First-principles data

[r2SCAN] Gd3BiO6 [No. 164]: net spin moment = 0.00 Bohr magnetons per atom
[r2SCAN] TcAl2 [No. 139]: net spin moment = 0.27 Bohr magnetons per atom
[r2SCAN+U] NaBa8Cu3(AsO4)7(SO4) [Pm] (remark: the magnetic order is undecided): net spin moment = 0.02 Bohr magnetons per atom
[r2SCAN] NiRu3Os6Cu6Zn2H2 [P3m1]: net spin moment = 0.00 Bohr magnetons per atom